Computed values

r²SCAN+rVV10 predicts that amorphous Ta2O5-Al2O3-HfO2 (molar ratio 77.6:9.3:13.1) (remark: a learned potential made the glass) has a gravimetric density of 7.378 g/cc, a modulus of elasticity of 99.1 GPa, an average number of nearest neighbors per cation of 5.50, an average bond length d_avg of 1.952 angstrom and a formation energy per atom (E_form) of -3.07 eV per atom.

r²SCAN+rVV10 predicts that amorphous Si61La39 oxide (remark: a learned potential made the glass) has a gravimetric density of 4.182 g/cc, a modulus of elasticity of 78.4 GPa, an average number of nearest neighbors per cation of 5.32, an average bond length d_avg of 2.110 angstrom and a formation energy per atom (E_form) of -3.31 eV per atom.

r²SCAN+rVV10 predicts that amorphous SiO2-Al2O3-GeO2 (molar ratio 58.8:17.6:23.5) (remark: a learned potential made the glass) has a gravimetric density of 2.729 g/cc, a modulus of elasticity of 70.2 GPa, an average number of nearest neighbors per cation of 4.06, an average bond length d_avg of 1.692 angstrom and a formation energy per atom (E_form) of -2.74 eV per atom.

r²SCAN gives Co60B28Ni12 glass (remark: a learned potential made the glass) a gravimetric density of 8.131 g/cc, a mean coordination number (MCN) of 12.0, an average bond length d_avg of 2.353 angstrom and a formation energy per atom (E_form) of -0.00583 eV per atom.